{"compound": "a-HfO₂ (6.7 OH/nm²)", "system": "Hf(NO3)4 adsorbed on a full inhibitor layer of acetic acid (bound by AcOH + OH* → C2H3O2* + H2O; 6.7 per nm²), 1.19 nm² surface unit cell", "method": "ωB97M-V//r²SCAN+rVV10", "remark": "not checked against measurements; one patch of a glass that a learned potential made", "adsorption energy of the intact molecule, negative when bound [eV]": -1.83}